Calculated properties

Task: estimate the HSE06 result for amorphous In-Zn-O (In:Zn = 2:1) (remark: a learned potential made the glass; not checked against measurements).
Answer: mean m*_e (electron effective mass) 0.221 m₀